{"compound": "(010)-oriented MnP-type ZrTe surface", "space_group": "Pnma, no. 62", "system": "7.6 Å film", "method": "WC", "average DOS within approximately ±0.2 eV of the Fermi level [states/eV per atom]": 0.657}
{"compound": "intermetallic HfW", "space_group": "Cmmm, no. 65", "method": "r²SCAN", "average DOS within approximately ±0.2 eV of the Fermi level [states/eV per atom]": 1.125, "avg. Fermi velocity v_F [10⁵ m/s]": 5.075}
{"compound": "(0001)-oriented intermetallic Li3Ga2 surface", "space_group": "R-3m, no. 166", "system": "4.6 Å film", "method": "r²SCAN", "average DOS within approximately ±0.2 eV of the Fermi level [states/eV per atom]": 0.545}
{"compound": "(11-20)-oriented intermetallic PdAg3 surface", "space_group": "P-6m2, no. 187", "system": "4.2 Å film", "method": "GGA-PBE", "remark": "doubtful", "average DOS within approximately ±0.2 eV of the Fermi level [states/eV per atom]": 0.498}
{"compound": "TaAsP", "system": "thin film exposing the (100) face, about 12 Å thick (on the ordered crystal's own axes), with Sb for the outermost As", "method": "GGA-PBEsol", "remark": "doubtful: the average over energy may be far from the value at the Fermi level itself, and can even change the other way", "average DOS within approximately ±0.2 eV of the Fermi level [states/eV per atom]": 0.331}
{"compound": "α-Ti", "space_group": "P63/mmc", "system": "(0001) surface, 9.2 Å film", "method": "GGA-PBE", "average DOS within approximately ±0.2 eV of the Fermi level [states/eV per atom]": 1.669}
{"compound": "V", "system": "(110) film, about 11 Å thick, with Mn for the outermost V", "method": "GGA-PBE", "average DOS within approximately ±0.2 eV of the Fermi level [states/eV per atom]": 0.949}
{"compound": "(010)-oriented β-WP2 surface", "system": "16.6 Å film", "method": "revPBE", "average DOS within approximately ±0.2 eV of the Fermi level [states/eV per atom]": 0.306}